tetragonal AlCoV8 (P4/mmm, No. 123) was studied in DFT-r2SCAN, where its largest atomic moment equals 1.54 μB, its magnetisation equals 0.00 T, its size of the spin polarisation at Fermi level equals 0.00 % and its lead of parallel spins over the best other order equals -25 meV per magnetic atom.